First-principles data

Calculations on Fe2SbAs3 [Pm] with DFT-HSE06 yield a theoretical VBM–CBM gap of 0.0 eV.
Calculations on Ni3Sn5Sb [P2/m] with DFT-r2SCAN yield a theoretical VBM–CBM gap of 0.0 eV.
With r2SCAN+U, we obtain for Rb2USi3O9 [P63/m] a theoretical VBM–CBM gap of 2.2 eV.
With r2SCAN+U, we obtain for SnMo5O8 [P21/c] a theoretical VBM–CBM gap of 0.8 eV.
With DFT-r2SCAN, we obtain for Zr5Fe2Pd [I4/mcm] a theoretical VBM–CBM gap of 0.0 eV.
With DFT-HSE06, we obtain for Hf2TiPd4P4 [Pm] a theoretical VBM–CBM gap of 0.0 eV.
With DFT-HSE06, we obtain for C16H14N4O6 [C2/c] a theoretical VBM–CBM gap of 2.3 eV.
With DFT-HSE06, we obtain for In4Sn3 [R-3m] a theoretical VBM–CBM gap of 0.0 eV.